{"compound": "C", "space_group": "Fd-3m", "system": "Au on C's site, charge -1, 2 unpaired electrons, no free-carrier scattering, 1e20 defects/cm³", "method": "r2SCAN + T-matrix and Boltzmann transport", "remark": "this method missed its lab check on dopants that give free carriers; leaves out scattering by the defect's spin or reorientation; rough, as its spin state depends on the k-points", "lattice thermal conductivity at 300 K with defect scattering from the mass difference only [W m-1 K-1]": 491, "lattice thermal conductivity at 300 K with defect scattering from force-constant changes only [W m-1 K-1]": 389}
{"compound": "clean (111) surface of rhodium", "system": "O atom (bonded to 2 H, and to Rh of the surface) of intact adsorbed H2O, areal coverage of 1.01 per square nanometer", "method": "PBEsol ΔSCF on r2SCAN+rVV10 geometries", "remark": "not checked against measurements", "O 1s BE shift from O with 2 bonded H neighbors in H2O vapor (WF of the adsorbate-free surface added) [eV]": -1.61}